Calculated properties

1. ScAgSe2 (P2_12_12_1), (001)-oriented surface, 19.6 Å thick film: hybrid DFT (HSE06) calculated energy band gap 1.8 eV
2. Bi2LaAlO6 (R3): WC (remark: doubtful: it includes the strain energy of another functional's geometry) enthalpy of mixing ΔH_mix from the R3c end members BiAlO3 and BiLaO3 108.5 meV atom⁻¹
3. BaAu11Zn (C2/m): r²SCAN+SOC electronic DOS in a window of about ±0.4 eV centered on the Fermi energy 0.276 states/eV per atom
4. Mg3Pb4S7 (R-3m), point defect Va_Mg (q = 0) (site 2 of 2), periodic cell with 42 atoms: hybrid DFT (HSE06) calculated widest gap in the density of states around EF 0.595 eV, calculated ε(lowest unoccupied) − ε(highest occupied) 0.000 eV
5. BeCdSe2 (Pna2_1): PET-OMat-S (machine-learned potential) bulk modulus 57 GPa
6. Fe5Ga2Si (I4/mmm), Al substituting for Si, 1 in 4: DFT (r2SCAN) (remark: doubtful: it relaxed to a cell whose proportions differ from the given one's by over 8%) electronic DOS in a window of about ±0.4 eV centered on the Fermi energy 0.666 states/eV per atom, spin polarization near the Fermi level -47.82 %, net spin magnetisation per cell 47.01 μ_B, maximum local spin moment 2.742 μ_B
7. CsTlK2S2 (Pmn2_1): WC calculated energy band gap 1.7 eV
8. WRu3 (I4/mmm), (100)-oriented surface, 9.5 Å thick film: AM05 electronic DOS in a window of about ±0.2 eV centered on the Fermi energy 1.008 states/eV per atom
9. CsTlTeSe2 (C2/m), (010)-oriented surface, 8.1 Å thick film: r²SCAN+rVV10 ionisation energy 4.1 eV
10. WMoS2Te2 (R3m): r²SCAN+rVV10 lattice parameter a 3.351 angstrom, lattice parameter c 40.23 angstrom
11. KGeCl3 (P21/m), In substituting for Ge, 1 in 6: DFT (r2SCAN) net spin magnetisation per cell 1 μ_B, maximum local spin moment 0.258 μ_B
12. RhIn2S4 (Imma), point defect Va_In (q = 0) (4-fold site), 28-atom supercell, elemental reference states: DFT (r2SCAN) defect formation energy 0.7 eV
13. Ca2Au3InAl2Ga2 (I2_12_12_1): DFT (r2SCAN) density 7.839 g/cm3, average nearest-neighbour interatomic distance 2.700 angstrom, lattice parameter a 6.110 angstrom, b-axis length 6.112 angstrom, lattice parameter c 22.22 angstrom, average bond length from Ga to its 4 closest atoms 2.632 angstrom
14. SnHg3S4 (I-42m), (100)-oriented surface, 6.0 Å thick film: optB88-vdW (remark: doubtful: it includes the strain energy of another functional's geometry) surface formation energy 0.6 J m⁻²
15. CsAlTe2 (I4/mcm), point defect Ge_Al, 1 out of 8: DFT (r2SCAN) lattice parameter a 9.222 angstrom, lattice parameter c 7.190 angstrom, average distance from the dopant site to its 4 nearest neighbors 2.774 angstrom, ΔV/V (per-atom volumes) 0.446 %
16. Ba2Au4AgSi3 (P-4m2), point defect Ag_Au (q = 0) (site 2 of 3), 30-atom supercell, elemental reference states: DFT (r2SCAN) defect formation energy 0.5 eV
17. K3CrH6 (Fm-3m), (110)-oriented surface, 11.9 Å thick film: hybrid DFT (HSE06) surface formation energy 0.3 J m⁻²
18. HfZrTi2C2N2 (C2/m): PET-OMat-S (machine-learned potential) bulk modulus 242 GPa
19. Au2Ga2Sb (P6_3/mmc): DFT (r2SCAN) lattice parameter a 4.321 angstrom, lattice parameter c 12.96 angstrom, density 10.38 g/cm3, average nearest-neighbour interatomic distance 2.662 angstrom, minimum nearest-neighbour distance 2.599 angstrom
20. HfV6Ge6 (P6/mmm): DFT (r2SCAN) E_form -0.5 eV/atom
21. Sr2Pd2Bi3, film with its surfaces parallel to the (100) planes, thickness t ≈ 11 Å (ordered-cell indices): DFT (r2SCAN) (remark: doubtful) electron work function 3.0 eV
22. Ru2Co (P-6m2), (11-20)-oriented surface, 7.9 Å thick film: HSEsol electronic DOS in a window of about ±0.2 eV centered on the Fermi energy 0.534 states/eV per atom, spin polarization near the Fermi level 1.77 %, maximum local spin moment 2.248 μ_B
23. MgTiIrRh (F-43m), point defect Ti_Ir (q = 0), periodic cell with 32 atoms: DFT (PBEsol) electronic DOS in a window of about ±0.4 eV centered on the Fermi energy 0.459 states/eV per atom
24. Mg3Y3PtCuZn (P3): hybrid DFT (HSE06) electronic DOS in a window of about ±0.4 eV centered on the Fermi energy 0.656 states/eV per atom
25. Pd7GaAs2 (I4/mmm), (100)-oriented surface, 5.9 Å thick film: DFT (r2SCAN) electronic DOS in a window of about ±0.2 eV centered on the Fermi energy 0.392 states/eV per atom
26. ordered Mg0.25Cd0.75S (P3m1), point defect Cu_Mg, 1 out of 4: DFT (r2SCAN) lattice parameter a 4.121 angstrom, lattice parameter c 13.31 angstrom, average distance from the dopant site to its 4 nearest neighbors 2.360 angstrom, ΔV/V (per-atom volumes) -1.278 %
27. ordered Ge0.5Si0.5O2 (Cmmm): evGW0@r²SCAN calculated energy band gap 6.4 eV
28. Sc3FeGa3Sn2 (P-62m), (10-10)-oriented surface, 12.0 Å thick film: DFT-LDA electronic DOS in a window of about ±0.2 eV centered on the Fermi energy 0.559 states/eV per atom
29. Hf2Pd3Ag (P4mm), (110)-oriented surface, 4.8 Å thick film: DFT (r2SCAN) surface formation energy 1.6 J m⁻²
30. ZnMoO4 (C2/c): DFT (r2SCAN) conduction-band effective mass 3.96 mₑ
31. chalcopyrite CuBS2, point defect As_B, 1 out of 10: optB88-vdW (remark: doubtful: it includes the strain energy of another functional's geometry) substitution energy E_sub 2.7 eV
32. SrAgSBr (P4/nmm): DFT (PBEsol) average volume per atom 25 Å3/atom